DFT results

Zn₃Cd₂SSe₄ [#160], indium dopant on a cadmium site (InCd) (next to 3 S and 1 Se), substituted fraction x = 1/8; SOGGA; substitution energy 1.00 eV
Ag4CdGe2S7 [Cc], Si substituting for S (site 7 of 7), 1 in 14; PET-OMat-S (machine-learned potential); substitution energy 2.10 eV